DFT results

| crystal | case | method | remark | bond length averaged over the stretching bonds [angstrom] |
|---|---|---|---|---|
| α-cristobalite SiO2(101) with 4.9 single silanols per nm² | band of the Si-O stretch of OH bonded to Si and Y (one mode per cell) at the reacting site after the step Y-O-H* + HfCl4 → Y-O-HfCl3* + HCl (earlier: YCp3 binds at O-H and loses Cp as CpH, then H2O replaces the grafted group's Cp with OH, releasing CpH (twice)), 1.6 nm² cell | rev-vdW-DF2 | one OH had gained or lost an atom beforehand, which the equation doesn't show; the product may have lower forms | 1.658 |